DFT results

We ran DD-r2SCAN on a Va(Mg) center in MgO (in its lowest form at each charge) (remark: not checked against measurements) and found that its isotropic elastic dipole in charge state -2 with the Fermi level at the VBM (positive for lattice expansion) is 5.1 eV.
We ran r2SCAN+rVV10 on the etch step (*Ge)2(*GeCl)GeCl → the surface without it + GeCl2(g) (GeCl2 leaving, with its neighbour's Cl; once the site has reacted with 1 Cl2) on clean Ge(100) surface in the p(2×2) buckled-dimer reconstruction (1.28 nm² cell) (remark: not checked against measurements; for the first to leave a perfect terrace; it's only for a move to another site; other bonds change too) and found that its ΔE_rxn (to adsorbed products) is 2.28 eV.
When the aqueous cleavage of the P-O bond of [P(O)(OH)2-OP(O)2(OH)]⁻ by water (3 further explicit waters, in pure water, direct path with no adduct) is calculated with ωB97M-V/SMD//B3LYP-D4 (remark: this method missed its lab check), the ΔG‡ component at 25 °C from the electronic energy in vacuum is 184.0 kJ mol⁻¹, the ΔΔG‡_solv (continuum model, 25 °C) is -59.2 kJ mol⁻¹, the zero-point energy contribution to the Gibbs free energy of activation at 25 °C is -3.5 kJ mol⁻¹, the thermal contribution to the activation enthalpy (excluding zero-point energy) at 25 °C is 1.7 kJ mol⁻¹ and the entropy term (-TΔS) of the free energy barrier at 25 °C is -4.7 kJ mol⁻¹.
When Y4Rh9Si5 (R-3m, No. 166) (r2SCAN structure) is calculated with PBEsol, the Fermi velocity averaged over the Fermi surface is 4.32 ×10⁵ m/s.
We ran HSE06 on r2SCAN geometries on an O atom (bonded to 4 In; 2.86 Å from the defect) at interstitial H (charge +1; as a hydroxyl; nearest metals In at 2.6 Å, In at 2.6 Å, In at 2.7 Å, In at 2.8 Å and Zn at 3.5 Å) in amorphous multicomponent oxide with In, Ga and Zn cations in a mole ratio of 5:1:6 (remark: such values missed their lab check; a learned potential made the glass; includes a lasting rearrangement of the glass) and found that its ¹⁷O quadrupolar coupling constant C_Q is 4.45 MHz.
We ran r2SCAN-D4//ωB97X-D3(BJ) on the gas-phase dissociation Cu(acac)(SMe2) → Cu(acac) + Me2S (acac: acetylacetonato) (remark: not checked against measurements) and found that its bond dissociation energy (BDE) at 0 K is 1.57 eV.
We ran transition-state theory on r2SCAN+rVV10 on the reaction Ru(tmm)(CO)3 → Ru(tmm)(CO)2* + CO* (Ru(tmm)(CO)3 = tricarbonyl(trimethylenemethane)ruthenium) at a full inhibitor layer of isopropanol (bound by iPrOH → C3H7O* + ½ H2; 3.8 per nm²) on bare Ru(0001) (1.57 nm² cell, gas at 10 Pa) (remark: not checked against measurements; from a constrained structure, not a true saddle; the inhibitors move aside, over an unknown barrier; the rate leaves out the wait in a deeper state, so may be far too fast; the top may be a constrained point on the way into the layer; with estimated vibrations) and found that its log10(A / s⁻¹) for the reaction from the adsorbed state at 250 °C is 12.8 and its log k (base 10, k in s⁻¹) for the surface reaction from the adsorbed state at 250 °C is 3.8.
We ran HSE06 on r2SCAN geometries on an O atom (bonded to 2 In and 2 Zn; 3.39 Å from the defect) at interstitial H (charge +1; as a hydroxyl; nearest metals Zn at 2.5 Å, Zn at 2.6 Å, Zn at 2.6 Å, Zn at 2.9 Å and Zn at 3.0 Å) in amorphous multicomponent oxide with In, Ga and Zn cations in a mole ratio of 1:1:2 (remark: such values missed their lab check; a learned potential made the glass; includes a lasting rearrangement of the glass) and found that its ¹⁷O quadrupolar coupling constant C_Q is -1.57 MHz.